First-principles data

amorphous SiO₂ film surface with an areal OH density of 4.1/nm², reaction O-H* + HfCp(OMe)3 → O-Hf(C5H5)(OMe)2* + MeOH (HfCp(OMe)3 = (cyclopentadienyl)trimethoxohafnium) at a full inhibitor layer of (dimethylamino)trimethylsilane (bound by SiMe3(NMe2) + H* → SiC3H9* + C2H7N; 2.8 per nm²), 1.45 nm² surface unit cell | r²SCAN+rVV10 (remark: one patch of a glass that a learned potential made; the slab has a lower form) | transition-state H-O distance of the reacting pairs, shorter of the two: 1.18 Å | TS H···O distance, longer reacting contact: 1.21 Å | transition-state Hf-O distance of the reacting pairs, shorter of the two: 2.16 Å | TS Hf···O distance, longer reacting contact: 2.39 Å
amorphous HfO₂ film surface with an areal OH density of 6.7/nm², reaction O-H* + Hf(MeCp)2Me(OMe) → O-Hf(MeCp)2Me* + MeOH (Hf(MeCp)2Me(OMe) = methoxo(methyl)bis(methylcyclopentadienyl)hafnium) at a full inhibitor layer of (dimethylamino)trimethylsilane (bound by SiMe3(NMe2) + H* → SiC3H9* + C2H7N; 2.5 per nm²), 1.19 nm² surface unit cell | r²SCAN+rVV10 (remark: a surface atom is drawn up, over an unknown barrier; an unconfirmed saddle; one patch of a glass that a learned potential made) | transition-state H-O distance of the reacting pairs, shorter of the two: 1.14 Å | TS H···O distance, longer reacting contact: 1.26 Å | transition-state Hf-O distance of the reacting pairs, shorter of the two: 2.22 Å | TS Hf···O distance, longer reacting contact: 2.27 Å